| compound | symmetry | functional | result |
|---|---|---|---|
| δ-gallium sesquioxide | - | r²SCAN | valence-band separation Ev1 − Ev2 0.00 eV |
| cubic SrScMg₄ | No. 216 | r²SCAN | ε1 at 633 nm 0.94; imaginary part of the relative permittivity at 633 nm 7.9 |